Computed values

crystal, symmetry, theory, magnetocrystalline anisotropy energy per unit volume [MJ/m³], MAE [meV per magnetic atom]
YCoSn, C2/m, r2SCAN + spin-orbit coupling, 0.32, 0.12
Sr2CuIrO6, I4/m, r2SCAN + spin-orbit coupling, 2.10, 0.81